Ba2P (Cmce), Cs substituting for Ba, 1 in 16 by DFT (r2SCAN) (remark: doubtful: the cells may differ in a second way, such as a distortion that only some of them made, so their differences needn't come from the stated change) => substitution energy 1.1 eV
Ca2PSb2Sc2 (I4/mmm), neutral Ca monovacancy (VCa), 35-atom cell by DFT (r2SCAN) => density of states within about 0.4 eV of the Fermi level 0.475 states/eV per atom
LaNi4Y2Zn2 (C2/m), (010)-oriented surface, 8.2 Å film by DFT (r2SCAN) => work function 3.4 eV
CuIn6Sb2 (P-62m), (10-10)-oriented surface, 6.8 Å film by BEEF-vdW => density of states within about 0.2 eV of the Fermi level 0.414 states/eV per atom
Hf2Nb4CN5 (P3m1), neutral N vacancy (site 1 of 5), 48-atom cell by hybrid DFT (HSE06) => density of states within about 0.4 eV of the Fermi level 0.255 states/eV per atom
Cr4W (I4/m), neutral interstitial H atom (H_{i}), 25-atom cell by hybrid DFT (HSE06) => density of states within about 0.4 eV of the Fermi level 0.434 states/eV per atom
L12 Fe3Ge, Co atom occupying a Ge lattice site (CoGe), 1 in 8 by DFT (r2SCAN) (remark: doubtful) => net spin moment of the cell 63.52 μB
InNb2 (I4/mmm), Ta atom occupying a Nb lattice site (TaNb), 1 in 18 by r2SCAN+rVV10 => substitution energy 0.2 eV
CrGaB2O6 (R-3), neutral Ga vacancy, 40-atom cell by GW (G0W0 from r2SCAN) (remark: doubtful) => calculated widest gap near the Fermi level 1.810 eV
Ir2Pd3 (R-3m), (10-11)-oriented surface, 9.4 Å film by hybrid DFT (HSE06) => calculated band gap 0.0 eV
InNbO3, neutral In monovacancy (VIn) in a sheet, 30-atom cell by MS0 => electron affinity 4.7 eV
PdAsS (P213), Te substituting for S, 1 in 8 by DFT (r2SCAN) => substitution energy 0.8 eV
InSiTe3 (P-31m), Ru atom occupying an In lattice site (RuIn), 1 in 6 by hybrid DFT (HSE06) => calculated widest gap near the Fermi level 0.697 eV, calculated gap between filled and empty levels 0.000 eV
Al2InN3 (Imm2), neutral N monovacancy (VN) (next to 2 Al), 54-atom cell, from the pure elements by hybrid DFT (HSE06) (remark: doubtful: it includes the strain energy of another functional's geometry) => formation energy 3.3 eV
nickel tantalate (NiTa2O6) (P4_2/mnm), Al atom occupying a Ni lattice site (AlNi), 1 in 4 by DFT (r2SCAN) => net spin moment of the cell 5 μB, largest spin moment on one atom 1.556 μB
AgBaPdSr (F-43m), (110)-oriented surface, 13.5 Å film by hybrid DFT (HSE06) => calculated band gap 0.0 eV